Calculated properties

Q: What does r2SCAN give for Pd3CuAgSb [Pmma] (superlattice with a 2 + 2 repeat)?
A: The formation energy from the elements is -0.22 eV/atom.

Q: What does AK13 give for Rb2AgAuC4 [P-4m2] (superlattice with a 2 + 2 repeat)?
A: The electron band mass is 0.53 m₀.

Q: What does LAK give for MgCo2In [P4/mmm]?
A: The near-Fermi-level density of states (DOS, window half-width ≈ 0.4 eV) is 0.591 states/eV per atom.

Q: What does DSH give for AlGaS2Te [Pmm2] (superlattice with a 2 + 2 repeat)?
A: The calculated Eg is 3.69 eV.

Task: estimate the PBEsol result for ordered ScIr2Sn0.5Ge0.5 [P4/nmm] (superlattice with a 2 + 2 repeat).
Answer: G_Hill 90.23 GPa, isotropic Young's modulus in the Voigt–Reuss–Hill (VRH) scheme 236.8 GPa, Poisson's ratio from the Hill-averaged bulk and shear moduli 0.312, longitudinal sound velocity vl (polycrystalline) 4.860 km s⁻¹, polycrystalline transverse sound velocity 2.540 km s⁻¹ and Debye temperature from elastic constants 338.7 K

Q: What does PBEsol give for ordered Cs2.5K0.5Sb [P-6m2] (remark: doubtful: the gap is so narrow that the bands may be crossed or inverted)?
A: The calculated Eg is 0.04 eV.

Task: estimate the LDA result for B2 HfRh.
Answer: near-Fermi-level density of states (DOS, window half-width ≈ 0.4 eV) 0.914 states/eV per atom

Q: What does PBEsol give for TiNb2Cd [P42/mmc]?
A: The cell volume per atom is 17.7 Å3/atom.

Task: estimate the r2SCAN result for Ti2TaMoCu2 [P21/m] (superlattice with a 2 + 2 repeat).
Answer: formation energy from the elements -0.13 eV/atom

Q: What does PBEsol give for Cs2CAs2 [C2/m]?
A: The highest zone-center phonon frequency of the computed cell is 1107 cm^-1.

Q: What does PET-MAD-S 1.6 (machine-learned potential) give for BSi2As [I-42d]?
A: The formation energy from the elements is -0.10 eV/atom.

Task: estimate the PET-OMAD-S (machine-learned potential) result for Cu6InSn [P4/nmm] (superlattice with a 2 + 2 repeat).
Answer: formation energy from the elements 0.01 eV/atom

Task: estimate the r²SCAN+rVV10 result for Ba2SnPbO6 [P4/mmm] (superlattice with a 2 + 2 repeat).
Answer: calculated Eg 0.00 eV

Q: What does r2SCAN give for ordered RbSr0.5Ca0.5P [P-4m2]?
A: The B0 is 23 GPa.

Task: estimate the r2SCAN result for AgIn3Sb2Se2 [P-4m2].
Answer: formation energy from the elements -0.35 eV/atom

Task: estimate the r2SCAN result for KGaS2 [C2].
Answer: formation energy from the elements -1.17 eV/atom